First-principles data

Within rev-vdW-DF2, star-C4 adsorbed on Al/Rh-terminated RhAl(110) (star-C4: three bare carbon atoms around a fourth) is found to have a d_min(C–Rh), adsorbate C to surface Rh of 2.04 angstrom, a d_min(C–Al), adsorbate C to surface Al of 2.03 angstrom and a carbon–carbon bond length in the adsorbate of 1.46 angstrom.
Within rev-vdW-DF2, CCHCHCCHC on the (111) surface of rhodium precovered with 4.0 nitrogen atoms per nm² (1.01 nm² surface supercell) (remark: the layer rearranges into a higher form than its reference, and a lower one may exist) is found to have a d_min(C–Rh), adsorbate C to surface Rh of 1.94 angstrom, a length of the longest C-C bond within the adsorbed species of 1.47 angstrom and a longest intra-adsorbate C-H bond length of 1.10 angstrom.
Within rev-vdW-DF2, CpH adsorbed on Si-terminated MnP-type RhSi(011) (axes b < a < c) is found to have a d_min(C–Rh), adsorbate C to surface Rh of 2.41 angstrom, a d_min(C–Si), adsorbate C to surface Si of 1.93 angstrom and a length of the longest C-C bond within the adsorbed species of 1.56 angstrom.